According to r²SCAN with HSE06 band edges, a Hf$_{\mathrm{C}}$ center in 3C-silicon carbide (F-43m) (in the growth that favours it most, with chemical potentials relative to the elements of -1.65 eV for Hf and -0.52 eV for C) (remark: not converged with the cell's size; an unsure finite-size correction; not checked against measurements) has a formation energy at the VBM for charge state +4 of 6.63 eV and a formation energy at the VBM for charge state +3 of 6.69 eV.